Simulation summary

Rh3Sb [No. 221], +2.4% (001) biaxial strain, out-of-plane dimension fixed
functional: WC+SOC
density of states N(E) averaged over approximately E_F ± 0.2 eV: 0.649 states/eV per atom
average Fermi velocity: 2.984 10⁵ m/s

MnCoNi4 [Pmm2]
functional: GGA-PBEsol
cell volume per atom: 10.6 Å³ per atom

Pb3Si11 [No. 119]
functional: GGA-PBEsol
elastic modulus C33: 101.9 GPa
elastic modulus C44: 44.82 GPa
Poisson's ratio (Voigt–Reuss–Hill average): 0.287
polycrystalline longitudinal sound velocity: 4.995 km s⁻¹
polycrystalline shear wave velocity: 2.729 km s⁻¹
Debye temperature Θ_D from the average sound velocity: 316.4 K

Br2ClRb3 [No. 63], constrained to the Cs3Br2Cl lattice
functional: r²SCAN
minimum optical phonon frequency ω_min at the Γ point (imaginary modes negative): 15.23 cm^-1
ε_∞ (isotropic average): 2.187
n_avg (long-wavelength limit, mean over directions): 1.479